First-principles data

r2SCAN+rVV10 gives a full inhibitor layer of butyltrihydroxysilane (bound by Si(nBu)(OH)3 → SiC4H11O3* + ½ H2) on bare (110) face of molybdenum (surface cell area 1.54 nm², 5.2 molecules nm⁻²) (remark: its electronic state is in doubt; some protons have moved) a mean oxygen-molybdenum bond length to the surface of 2.24 Å, a mean Bader (QTAIM) charge of a molecule's largest adsorbed fragment of -0.69 e and a change in the cell's dipole moment from the uninhibited surface (positive if its positive end points outward) of 1.86 e Å.

HSE06 on r2SCAN geometries gives an O atom (neighbours Ga at 1.90 Å (which has 4 O), In at 2.04 Å (4 O), In at 2.21 Å (6 O), In at 2.48 Å (6 O); 3.36 Å from the defect) at an O vacancy (charge +1; the missing O was bonded to 3 In and 1 Ga; nearest metals In at 1.9 Å, In at 2.1 Å, Ga at 2.2 Å, In at 2.7 Å and Ga at 3.3 Å) in amorphous ternary oxide containing indium and gallium in a mole ratio of 2 to 1 (remark: not checked against measurements; a learned potential made the glass; this form is never the stable one in HSE06) an isotropic hyperfine interaction constant of the ¹⁷O nucleus of -45.4 MHz, a smallest-magnitude principal value of the ¹⁷O hyperfine tensor of -35.3 MHz, a principal ¹⁷O HFCC (middle in magnitude) of -35.5 MHz and a largest-magnitude principal value of the ¹⁷O hyperfine tensor of -65.3 MHz.

B2GP-PLYP-D3(BJ)//ωB97X-D3(BJ) predicts that gaseous MnMe(CO)3⁺ (sextet, cation of: tricarbonyl(methyl)manganese) (remark: a ground state's spin is unsure) has an electronic energy of the quartet relative to the sextet of 0.40 eV.

harmonic transition-state theory on RPBE//rev-vdW-DF2 gives the reaction Co(Me-amd)* → Co(CH3NC(CH2)NCH3)* + H* on Si-terminated CoSi2(111) (Me-amd: N,N'-dimethylacetamidinate) a log10(kf/s⁻¹) at 200 °C of -10.4, a log10(kf/s⁻¹) at 300 °C of -6.6, a log10(kf/s⁻¹) at 400 °C of -3.9 and a 300 °C reverse rate constant per site at unit coverages, log10(k/s⁻¹) of 6.3.

HSE06 hybrid DFT predicts that a Cu dopant on a Hf site in ZrHfO4 [Pc, No. 7] (polar orthorhombic phase, Hf and Zr in alternate (001) planes, charge +2, spin 3/2, about C1 symmetry, nucleus: O with 2 Zr at 2.09 Å, 1 O at 2.19 Å and 1 Hf at 2.65 Å, 3.56 Å from the atom with the most spin) (remark: a lower, rearranged state exists) has a smallest-magnitude principal value of the ¹⁷O hyperfine tensor of 18.2 MHz, a ¹⁷O A-tensor eigenvalue of intermediate magnitude of 18.8 MHz, a largest-magnitude principal value of the ¹⁷O hyperfine tensor of -81.5 MHz and a core contribution to the ¹⁷O Fermi contact term of 28.8 MHz.

r2SCAN ΔSCF on HSE06 geometries predicts that an O atom (bonded to 2 Si at 1.62 Å with an angle of 149°; 1.6 Å from the defect's centre; 1.8 Å into the amorphous SiO2 from the interface) at a Si dangling bond (backed by two O and one Si) (charge 0; spin moment 1 μB; 1.4 Å into the amorphous SiO2 from the interface) in a stack of SiO2/Si(110) interface (remark: atoms' shifts narrowly missed their lab check; one small model of the interface; the mean of any spin-split line) has an O 1s core-level shift relative to the same atom in the defect-free structure of -0.09 eV.

LAK + Boltzmann transport with a constant mean free path predicts that IrGe [Pnma] (r2SCAN structure, axes b < a < c) (remark: not checked against measurements) has a [ρ(B) − ρ(0)]/ρ(0) (orbital, B ⊥ J, mean of three axes, Bλ = 100 T nm) of 1.1 %, a [ρ(B) − ρ(0)]/ρ(0) (orbital, B ⊥ J, mean of three axes, Bλ = 1000 T nm) of 29 %, a longitudinal orbital MR ratio [ρ(B) − ρ(0)]/ρ(0) at Bℓ = 100 T nm, three-axis mean of 0.63 % and a longitudinal orbital MR ratio [ρ(B) − ρ(0)]/ρ(0) at Bℓ = 1000 T nm, three-axis mean of 16 %.

optB88-vdW//rev-vdW-DF2 predicts that CCHCH2O adsorbed on Pt(111) (remark: the same calculation in rev-vdW-DF2 missed its lab check) has a ΔEf (vs. CH4(g), H2O(g), H2(g)) of 3.81 eV.